Computed values

Task: estimate the HSE06 hybrid DFT result for Mn incorporated on the Hf sublattice in monoclinic HfO2 (space group P21/c) (charge +2, spin 5/2, about C1 symmetry, nucleus: O with 1 Mn at 1.88 Å and 3 Hf at 2.18 to 2.31 Å, 1.88 Å from the atom with the most spin).
Answer: p-orbital spin population in the atom's PAW sphere -0.032 electrons